LAK predicts that InAlN2 [R3m] (+3% biaxial strain in the (10-10) plane) has a calculated smallest direct gap of 1.164 eV. Experiment gives Al0.5In0.5N (alloy, wurtzite, P63mc) an optical gap of 2.56 eV (film, sputtered on sapphire, degenerate n-type 10^20-10^21 cm-3, Burstein-Moss shifted). r²SCAN gives Al2AsSb [P3m1] (-0.5% biaxial strain in the (0001) plane) a calculated smallest direct gap of 0.788 eV. HSE06 predicts that Rb2LuBiS4 [P2/m] (at 4 GPa) has a calculated smallest direct gap of 3.066 eV. M06-SX gives Be3CdSe2Te2 [R3m] a calculated smallest direct gap of 2.644 eV.